With PBEsol ΔSCF on r2SCAN+rVV10 geometries, we obtain for a surface In atom (bonded to 6 O; 1.7 Å below the adsorbate-free surface's top heavy atom) beside reacted acetylacetone (enol) (split into C5H7O2 (on In) and H (on O)) on OH-terminated bixbyite In$_{2}$O$_{3}$(111) with a bridging OH density of 3.4 nm⁻² (θ = 0.56 nm⁻²) (remark: other products may be lower) an In 3d5/2 binding energy shift relative to the substrate peak of 0.27 eV.